Calculated properties

- tetragonal AlNb2 (space group I4/mcm): MS-B86bl average DOS within approximately ±0.4 eV of the Fermi level 0.702 states/eV per atom
- post-perovskite magnesium metasilicate, Mg-site Rh, 1 in 12: HISS calculated maximum bandgap in the neighbourhood of the Fermi energy 4.192 eV, calculated highest occupied to lowest unoccupied eigenvalue gap 4.192 eV, total magnetic moment per cell 1 μ_B, largest atomic spin magnetic moment 0.726 μ_B [measured: undoped MgSiO3 (enstatite, Pbca): band gap = 8.8 eV (300 K, normal-incidence specular reflectance)]
- tetragonal AlZn (space group P4/mmm), Zn-site Mg, 1 in 16: HSE06 ΔE_sub -0.04 eV
- orthorhombic IrMoSi (space group Pnma): r²SCAN-L average DOS within approximately ±0.4 eV of the Fermi level 0.708 states/eV per atom
- monoclinic O3PdTe (space group P21/m): HISS+SOC calculated Eg (direct) 3.426 eV, harmonic average of the effective mass of holes over crystal directions 1.498 m0
- monoclinic CuGe2Sc2 (space group C2/m): rev-vdW-DF2 average DOS within approximately ±0.2 eV of the Fermi level 0.619 states/eV per atom
- hexagonal AsCuSr (space group P63/mmc), Cu-site Pb, 1 in 8: PET-OMAD-S+D3(BJ) (machine-learned potential) ΔE_sub 1.61 eV
- HfTi4N4 (space group I4/m), (001) surface, 6.3 Å film: EV93 average DOS within approximately ±0.2 eV of the Fermi level 0.406 states/eV per atom
- SrZn2F6 (space group P-31m), (11-20) surface, 10.6 Å film: HSE06 mean nearest-neighbour distance 2.040 Å, extent of the slab's atomic coordinates along the surface normal 9.817 Å, separation of the closest pair of atoms 1.910 Å
- V5Si (space group Cmmm), (100) surface, 8.1 Å film: MVS work function Φ 5.02 eV
- keithconnite (Pd20Te7), Pd-site Ga (site 1 of 4), 1 in 20: GGA-PBEsol average DOS within approximately ±0.4 eV of the Fermi level 0.427 states/eV per atom
- MgV2O6 (space group C2/m), P substituting for O (5-fold site), 1 in 36: GGA-PBEsol cell length a 9.888 Å, b-axis length 3.465 Å, lattice constant c 7.025 Å, doped-site bond distance d_avg, averaged over the 5 nearest neighbours 2.421 Å, ΔV_atom/V_atom 0.656 %